| crystal | space group | system | method | remark | substitution energy [eV] |
|---|---|---|---|---|---|
| SnSb2Te4 | R-3m | antimony-site phosphorus (P_Sb), 1 out of 8 | DFT (LDA) | doubtful: it includes the strain energy of another functional's geometry | 0.87 |
| zinc blende CdSe | - | cadmium-site titanium (Ti_Cd), 1 out of 16 | GAM | doubtful: it includes the strain energy of another functional's geometry | 0.69 |
| Ca2Ga2O5 | Ima2 | calcium-site lead (Pb_Ca), 1 out of 8 | DFT-r2SCAN | - | 4.86 |
| HfIrCu4 | F-43m | Pd substituting for Ir, 1 in 4 | DFT-HSE06 | - | -0.54 |